First-principles data

[DFT (r2SCAN)] GeMnPt2 in Cmcm: volume = 15.7 Å³ per atom
[DFT (r2SCAN)] C2Nb4Pt in Cmcm: unscreened plasma energy of free electrons = 3.04 eV, least unscreened plasma energy over polarisations = 2.05 eV, lowest plasmon = 21.40 eV, plasmonic quality −ε1/ε2 at 633 nm = 0.11, sunlight absorbed by an opaque piece = 40 %, daylight through a 10 nm film = 23 %
[r2SCAN+rVV10] C5H4CuN2O4 in P21/c: energy above hull = 166 meV/atom, cohesive energy = 5.10 eV/atom, density = 2.30 g/cm³
[r2SCAN+rVV10] BaCuLaTe3 in Pnma: band centre from the valence band top (filled shells, Cu 3d) = -1.85 eV, electrons per atom (filled shells, Te 5s) = 1.8, band centre from the valence band top (filled shells, Te 5s) = -10.51 eV, electrons per atom (filled shells, Te 5p) = 4.9, band centre from the valence band top (filled shells, Te 5p) = -2.16 eV
[DFT (r2SCAN)] YScCmSbO7 in Imma: electrons per atom (filled shells, Cm 5f) = 7.1, band centre from the valence band top (filled shells, Cm 5f) = -1.12 eV, electrons per atom (filled shells, Sb 5s) = 0.7, band centre from the valence band top (filled shells, Sb 5s) = -8.77 eV, electrons per atom (filled shells, Sb 5p) = 1.1, band centre from the valence band top (filled shells, Sb 5p) = -5.51 eV
[r2SCAN+rVV10] Na2Zn2(C2O4)3·2H2O in P21/c: gap slope with pressure = -44.9 meV/GPa, computed gap slope with log volume = 1.26 eV, computed least direct gap slope with log volume = 1.23 eV, hydrostatic bulk modulus = 28.0 GPa
[r2SCAN+rVV10] MgPuBr4 in P2/m: electron effective mass = 0.59 electron masses
[DFT (r2SCAN)] MgPd9In2 in P4/mmm: absorption of a small sphere in water (400 to 700 nm) = 17 μm²/μm³, absorption of a small sphere in water (700 to 1350 nm) = 5.3 μm²/μm³